BEEF-vdW predicts that Sn$_{5}$CdTe$_{5}$Se (space group #8) (remark: doubtful: it includes the strain energy of another functional's geometry) has an enthalpy of mixing ΔH$_{mix}$ from the C2/m end members Sn$_{5}$CdSe$_{6}$ and Sn$_{5}$CdTe$_{6}$ of 1.424 meV per atom.
PBEsol predicts that the neutral H vacancy in Cs$_{2}$NaScH$_{6}$ (space group #225) (40-atom supercell) has a total magnetic moment per cell of 1 Bohr magnetons and a largest single-site spin moment (m$_{max}$) of 0.136 Bohr magnetons.
r2SCAN+D3(BJ) predicts that HfZrTiTe$_{3}$Se$_{3}$ (space group #8) has a formation energy per atom of -1.2 eV per atom.
optB88-vdW gives ZrNb$_{3}$Al$_{2}$C$_{2}$(11$\bar{2}$0) (space group #156) (d$_{slab}$ = 4.7 Å) an electronic DOS in a window of about ±0.2 eV centered on the Fermi energy of 0.709 states/eV per atom.
r2SCAN+rVV10 predicts that the (100) surface of Na2PtS2 (space group Cmc21) (5.3 Å film) has a WF of 4.4 eV.
r²SCAN gives Ga substituting for Si in BaSr2MgSi2O8 (space group P-3m1) (1 in 6) a total magnetic moment per cell of 1 Bohr magnetons and a largest single-site spin moment (m$_{max}$) of 0.287 Bohr magnetons.
r²SCAN gives the (110) surface of Ir4PtAl5 (space group P4/mmm) (6.2 Å film) a mean nearest-neighbour distance of 2.576 Å, a slab thickness d between the centres of the outermost atoms of 4.359 Å and a smallest interatomic separation of 2.539 Å.
HSE12s predicts that NbRh$_{3}$In$_{2}$ (space group #123) has a computed band-gap energy of 0.0 eV.
r2SCAN+SOC predicts that a neutral Hf-on-Zr antisite (site 3 of 3) in HfZr3NbN5 (space group I4mm) (50-atom cell, from the pure elements) (remark: doubtful: it includes the strain energy of another functional's geometry) has a formation energy E$_{f}$ of -0.4 eV.
HSE06 gives Ti$_{2}$SnO$_{6}$(11$\bar{2}$0) (space group #162) (d$_{slab}$ = 10.0 Å) an ionization potential (IP) of 8.5 eV.
r²SCAN gives SrNiCuSi(11$\bar{2}$0) (space group #187) (d$_{slab}$ = 6.1 Å) a mean nearest-neighbour distance of 2.481 Å, a slab thickness d between the centres of the outermost atoms of 5.169 Å and a smallest interatomic separation of 2.241 Å.
BLYP predicts that ε-Ti$_{2}$N(001) (d$_{slab}$ = 4.5 Å) has a WF of 2.6 eV.
OFR2 gives TaMn2Si (space group Fm-3m) a net spin moment of 0.2 μ_B/atom.
PBEsol predicts that ordered Zr$_{0.5}$Ti$_{0.5}$As(11$\bar{2}$0) (space group #186) (d$_{slab}$ = 9.2 Å) has a WF of 4.1 eV.
r²SCAN predicts that ordered Ba$_{1.5}$Ca$_{0.5}$Pt$_{3}$Cu (space group #160) has a v$_{t}$ (polycrystal) of 1.738 km s⁻¹ and a θ$_{D}$^el of 213.5 K.
LDA gives Pt$_{3}$NiO$_{8}$ (space group #166) a computed direct gap E$_{g}$,dir of 0.590 eV.
MS-B86bl predicts that an Al substitutional on As (next to 6 Os and 3 Zr) in ZrOsAs (space group #157) (1 out of 9) (remark: doubtful: it includes the strain energy of another functional's geometry) has an energy of substitution of -0.6 eV.
PBEsol gives the neutral O vacancy (site 2 of 2) in ordered Sr$_{0.5}$Ca$_{0.5}$TiO$_{3}$ (space group #121) (40-atom supercell) (remark: doubtful: the moment doesn't fit the electron count, so bands are partly filled on this k-mesh) a total magnetic moment per cell of 0.614 Bohr magnetons and a largest single-site spin moment (m$_{max}$) of 0.076 Bohr magnetons.
MACE-MPA-0 (machine-learned potential) gives TiVC (space group #122) a formation energy per atom of -0.6 eV per atom.
HSE06 predicts that the neutral Cu vacancy in ZrCuAl$_{2}$ (space group #123) (32-atom supercell) has an electronic DOS in a window of about ±0.4 eV centered on the Fermi energy of 0.313 states/eV per atom.
r2SCAN+rVV10 gives Mo$_{2}$RhCo (space group #123) an electronic DOS in a window of about ±0.4 eV centered on the Fermi energy of 0.636 states/eV per atom.
HSE06 gives SrZnOTe(11$\bar{2}$0) (space group #186) (d$_{slab}$ = 4.2 Å) an electron affinity of 2.0 eV.
LDA gives Ti$_{2}$Cu$_{3}$Al(100) (space group #65) (d$_{slab}$ = 8.3 Å) a net spin moment of 0.2 μ_B/atom.
HSE06 predicts that ordered Mg$_{0.2}$Hg$_{0.8}$Se$_{0.2}$Te$_{0.8}$(100) (space group #44) (d$_{slab}$ = 6.8 Å) has an ionization potential (IP) of 5.3 eV.